DFT results

1. Hf (space group No. 194), in tension along [10-10], other stresses relaxed: DFT (r2SCAN) (remark: past the first instability in r2SCAN) minimum Hf–Hf distance at maximum stress among atoms that are neighbors in the unstrained crystal 3.05 Å, max. Hf-Hf interatomic distance at max. stress (zero-strain neighbor list) 3.72 Å